Computed values

crystal  symmetry  case  method  remark  ΔEf [eV]
ScPdAuAg  I-4m2  neutral Pd vacancy, 32-atom cell, from the pure elements  r²SCAN  -  1.85
HfZr2NbTe8  P-1  neutral Te vacancy (site 2 of 4), 24-atom cell, from the pure elements  rVV10  -  2.60
LaTa2Ir2  No. 139  neutral La-site vacancy, 25-atom supercell, elemental reference states  r²SCAN+SOC  doubtful: it includes the strain energy of another functional's geometry  4.26
TiTa5Pt2  P-4m2  neutral H interstitial, 32-atom cell, from the pure elements  GGA-PBEsol  -  0.18
CsAgCl3  No. 139  neutral Ag-site vacancy (4-fold site), 40-atom supercell, elemental reference states  AM05  doubtful: it includes the strain energy of another functional's geometry  1.40
Ti6PtGe2  P-62m  neutral Pt-on-Ti antisite (6-fold site), 27-atom cell, from the pure elements  PET-OMAD-S (machine-learned potential)  -  -0.39
Sc2SbTe  R-3m  neutral Sb vacancy, 28-atom cell, from the pure elements  PET-OMAD-S (machine-learned potential)  -  3.48
Ca2Pt3CuAl4  No. 115  neutral Al on the Pt site (4-fold site), 30-atom supercell, elemental reference states  MACE-MPA-0 (machine-learned potential)  -  1.85
Ba8RhPtAg2  No. 10  neutral interstitial Rh, 24-atom supercell, elemental reference states  MACE-MPA-0 (machine-learned potential)  -  0.26
TiFePt2  No. 123  neutral Fe on the Ti site, 32-atom supercell, elemental reference states  r²SCAN  doubtful  1.50
AlB2-type YbB2  -  neutral He interstitial defect, 54-atom simulation cell, B-rich chemical potentials  HSE  doubtful: it includes the strain energy of another functional's geometry  2.26
VNbO4  C2/c  neutral O vacancy (3-fold site), 24-atom cell, from the pure elements  HSE  -  4.22
In7GaP4As4  No. 25  neutral O interstitial defect, 32-atom supercell, elemental reference states  HSE  doubtful: it includes the strain energy of another functional's geometry  -1.21
Ta2NbMoCo8  No. 156  neutral Co-site vacancy (site 1 of 4), 36-atom supercell, elemental reference states  PET-OMat-S (machine-learned potential)  -  1.68
ScFe5Ga7  No. 44  neutral H interstitial defect, 26-atom supercell, elemental reference states  MACE-MPA-0 (machine-learned potential)  -  0.14
Sc3Bi2Se  No. 12  neutral Bi-site vacancy (site 3 of 3), 36-atom supercell, elemental reference states  HSE  doubtful: it includes the strain energy of another functional's geometry  2.94
CuInS2  No. 160  neutral S-site vacancy (next to 1 Cu and 3 In), 28-atom supercell, elemental reference states  GGA-PBEsol  -  1.94
RuGa2Al6  No. 157  neutral Ru on the Al site (13-fold site), 27-atom supercell, elemental reference states  AM05  doubtful: it includes the strain energy of another functional's geometry  0.05
Na2Pd3O4  No. 71  neutral O-site vacancy, 36-atom supercell, elemental reference states  HSE  doubtful: it includes the strain energy of another functional's geometry  3.05
Rh6In3B2Sn2  No. 189  neutral In-site vacancy, 26-atom supercell, elemental reference states  GGA-PBEsol  -  2.86
C15b MgPrNi4  -  neutral Mg on the Ni site, 24-atom supercell, elemental reference states  GGA-PBEsol  -  1.10
SnCo3Ge2  No. 191  neutral Ge-site vacancy, 36-atom supercell, elemental reference states  SOGGA  doubtful: it includes the strain energy of another functional's geometry  3.45
MgRu6As4  No. 187  neutral Ru-site vacancy (11-fold site), 33-atom supercell, elemental reference states  GGA-PBEsol  -  0.90
KBaVF6  No. 156  neutral interstitial K, 27-atom supercell, elemental reference states  HSE  doubtful: it includes the strain energy of another functional's geometry  2.33
TiCrC  No. 160  neutral interstitial Cr, 36-atom supercell, elemental reference states  r²SCAN+rVV10  -  3.09
Ga3PAsSb  No. 115  neutral interstitial P, 24-atom supercell, elemental reference states  r²SCAN  -  2.68
Mg4YCu2  No. 166  neutral C interstitial defect, 28-atom supercell, elemental reference states  HSE  doubtful: it includes the strain energy of another functional's geometry  1.23
La2AuCu2  No. 127  neutral Cu-site vacancy, 30-atom supercell, elemental reference states  PET-OMat-S (machine-learned potential)  -  0.32
CaNi8  No. 139  neutral H interstitial defect, 27-atom supercell, elemental reference states  r²SCAN+rVV10  doubtful: it includes the strain energy of another functional's geometry  -0.20
In3AlP2Sb2  No. 42  neutral interstitial Sb, 32-atom supercell, elemental reference states  r²SCAN+SOC  doubtful: it includes the strain energy of another functional's geometry  3.09
Ca3Sc3ZnS8  R-3m  neutral S interstitial, 60-atom cell, from the pure elements  r²SCAN  -  1.26
In3Ga2Sb5  Cm  neutral O interstitial, 30-atom cell, from the pure elements  HSE  doubtful: it includes the strain energy of another functional's geometry  -1.30